{"formula": "CaAgCoF6", "sg": "Pc", "xc": "r2SCAN+U", "formation energy per atom [eV/atom]": -2.64}
{"formula": "TcTi2La4O12", "sg": "R-3", "xc": "r2SCAN+U", "modulus of rigidity [GPa]": 72, "Young's modulus (Y) [GPa]": 188}
{"formula": "VThN3", "sg": "R3c", "xc": "HSE06", "calculated Eg^dir [eV]": 2.13}
{"formula": "Sr2CdAs2", "sg": "Cmc21", "xc": "r2SCAN+rVV10", "net magnetization [Bohr magnetons per atom]": 0.00}
{"formula": "KNdP4O12", "sg": "P21", "case": "(010) surface", "xc": "r²SCAN", "remark": "perhaps lowered by a distortion", "E_surf [J m-2]": 0.85}
{"formula": "Ga5W2", "sg": "P4/mbm", "case": "no spin", "xc": "r²SCAN", "atomic volume [A^3/atom]": 15.9}
{"formula": "GaErCs2Br6", "sg": "P2_1/c", "xc": "r²SCAN", "crystal density [g/cm^3]": 4.30, "energy relative to competing phases [meV/atom]": 47}
{"formula": "MoGa2BaS6", "sg": "C2/c", "xc": "r²SCAN", "atomic volume [A^3/atom]": 23.3}
{"formula": "PdNi4 (121) surface", "sg": "I4/m", "xc": "r2SCAN+rVV10", "WF [eV]": 4.89}
{"formula": "CaSc3O5", "sg": "Cmcm", "xc": "r²SCAN", "formation energy per atom [eV/atom]": -3.57}
{"formula": "GaYBaTe4", "sg": "Pnma", "xc": "r²SCAN", "atomic volume [A^3/atom]": 38.7}
{"formula": "FeP3N6", "sg": "P4_32_12", "xc": "r2SCAN+rVV10", "crystal density [g/cm^3]": 3.25, "energy relative to competing phases [meV/atom]": 9, "cohesive energy Ec [eV/atom]": 4.83}
{"formula": "V3CrO8", "sg": "C2", "xc": "r2SCAN+U", "maximum local magnetic moment [Bohr magnetons]": 2.36, "saturation magnetic polarisation Js [T]": 0.48, "energy change from FM to the most stable non-FM ordering [meV per magnetic atom]": 10}
{"formula": "MnAuNbS4", "sg": "P2/m", "xc": "r2SCAN+rVV10", "net magnetization [Bohr magnetons per atom]": 0.71}
{"formula": "Mo2(BO3)F3", "sg": "R32", "xc": "r²SCAN", "atomic volume [A^3/atom]": 11.2}
{"formula": "Zr6MnTe2", "sg": "P-62m", "case": "(10-10) surface", "xc": "r²SCAN", "E_surf [J m-2]": 1.11}